First-principles data

MoRe3S3Se2Te3 (space group No. 8) by PBE (remark: doubtful: it includes the strain energy of another functional's geometry) -> energy relative to the composition-weighted average of Mo4S3Se2Te3 and Re4S3Se2Te3 in their Cm forms 8.367 meV/atom
Mo3ReS3Se2Te3 (space group No. 8) by SevenNet-l3i5 (machine-learned potential) (remark: doubtful: it includes the strain energy of another functional's geometry) -> energy relative to the composition-weighted average of Mo4S3Se2Te3 and Re4S3Se2Te3 in their Cm forms 1.202 meV/atom